{"formula": "ferroelectric orthorhombic HfO2", "case": "complex of a substitutional Al impurity at the Hf site and a substitutional F impurity at the O site, charge -1, spin 1/2, on the O site with 3 Hf at a mean 2.10 Å, about C1 symmetry, nucleus: Hf with 7 O at 2.05 to 2.28 Å, 3.24 Å from the atom with the most spin", "xc": "DFT-HSE06", "remark": "hardly checked against measurements for such a metal; this charge is never the stable one; the electron may be partly the host's own; the orbital term is left out, and may be large; the isotropic part lacks core polarization", "¹⁷⁷Hf HFC principal value A_ii (lowest in magnitude) [MHz]": -7.11, "¹⁷⁷Hf principal hyperfine coupling constant (middle by magnitude) [MHz]": -10.9, "¹⁷⁷Hf A-tensor eigenvalue of largest magnitude [MHz]": 14.8}